orthorhombic NiWTa (Ima2, No. 46) was studied in MACE-MPA-0 (machine-learned potential), where its vt (polycrystal) equals 2.177 km/s and its elastic-constant Debye temperature TD equals 297.2 K.

Within HSEsol, monoclinic Pb2Ag2BrCl5 (Cm, No. 8) is found to have a vt (polycrystal) of 0.941 km/s and an elastic-constant Debye temperature TD of 99.71 K.

Within PBEsol, orthorhombic Ag5Co (Cmmm, No. 65) (remark: not the ground state) is found to have a vt (polycrystal) of 1.901 km/s and an elastic-constant Debye temperature TD of 254.2 K.

monoclinic Al4CaSrO8 (Pm, No. 6) was studied in HSE06, where its vt (polycrystal) equals 4.775 km/s and its elastic-constant Debye temperature TD equals 717.2 K.

monoclinic Ti2InTlO7 (C2, No. 5) was studied in SevenNet-0 (machine-learned potential), where its vt (polycrystal) equals 2.380 km/s and its elastic-constant Debye temperature TD equals 327.1 K.

orthorhombic ZrSrBa5O8 (Immm, No. 71) was studied in rigid-ion Morse (force field), where its vt (polycrystal) equals 2.464 km/s and its elastic-constant Debye temperature TD equals 298.1 K.

Within PBEsol, orthorhombic Be2SiCN4 (I2_12_12_1, No. 24) is found to have a vt (polycrystal) of 7.442 km/s and an elastic-constant Debye temperature TD of 1255 K.

Within PBEsol, CrB-type NiHf is found to have a vt (polycrystal) of 1.651 km/s and an elastic-constant Debye temperature TD of 222.6 K.